Calculations on a C atom (in C6H20InN3; bonded to 3 H and N; 1.5 Å above the adsorbate-free surface's top heavy atom; one of 5 alike) of reacted In(NMe2)3 (turned into C6H20InN3 (with H2 from the slab, on O)) on α-cristobalite SiO2(101) with 4.9 single silanols per nm² (coverage 0.61 per nm²) with r2SCAN ΔSCF on r2SCAN+rVV10 geometries (remark: its lab check passed, but had no case like this; other products may be lower) yield a C 1s BE (vs. E_vac of the adsorbate-free surface, one-point calibration to experiment) of 292.08 eV.
Calculations on a C atom (in C5H9N2, which has no bond to the surface; bonded to 3 H and N; C-N 1.46 Å) of reacted 1,3-dimethylimidazol-2-ylidene (turned into C5H9N2 (with H from the slab, with no bond to the surface)) on dimerized Si(100) (2×1) fully covered by OH/H pairs, one per dimer, with the OH groups in line along one side of the row (coverage 0.85 per nm²) with r2SCAN ΔSCF on r2SCAN+rVV10 geometries (remark: other products may be lower) yield a C 1s BE (vs. E_vac of the adsorbate-free surface, one-point calibration to experiment) of 291.44 eV.
With r2SCAN ΔSCF on r2SCAN+rVV10 geometries, we obtain for a C atom (bonded to 2 H and 2 C; 0.3 Å above the adsorbate-free surface's top heavy atom) of intact adsorbed BuSH on a-HfO2 (6.7 OH/nm²) (coverage 0.84 per nm²) (remark: its lab check passed, but had no case like this; one small patch, and a learned potential made the glass) a C 1s BE (vs. E_vac of the adsorbate-free surface, one-point calibration to experiment) of 289.74 eV.
Calculations on a C atom (in CO; bonded to O, and to Ru of the surface) of reacted Cr(CO)6 (split into C5CrO5 (on Ru) and CO (on Ru)) on 0.25 ML O(hcp)/Ru(0001)-(2×2) (coverage 0.99 per nm²) with r2SCAN ΔSCF on r2SCAN+rVV10 geometries (remark: its lab check passed, but had no case like this; other products may be lower) yield a C 1s core-level binding energy relative to EF (calibrated against one experimental peak) of 285.60 eV.